crystal & space group & theory & volume [Å³ per atom] \\
\hline
cubic ZnN & F-43m & r2SCAN & 11.7 \\
tetragonal BiAgLaF & P4/nmm & HSE06 & 22.3 \\
orthorhombic Hg$_{4}$MgSeTe$_{4}$ & Imm2 & LDA & 31.4 \\
orthorhombic Pd$_{5}$Co & Cmmm & PET-OMat-S (machine-learned potential) & 14.7 \\